First-principles data

formula; case; theory; remark; result
Pt_Ta in a-Ta39Al14N47; averaged over sites; DFT (r2SCAN); "not checked against measurements; a learned potential made the glass"; substitution energy (against bulk Pt and bulk Ta) 1.39 eV
Re on Zr's site in amorphous ZrB2; mean over sites; RPBE on r2SCAN geometries; "not checked against measurements; a learned potential made the glass"; substitution energy (against bulk Re and bulk Zr) 1.59 eV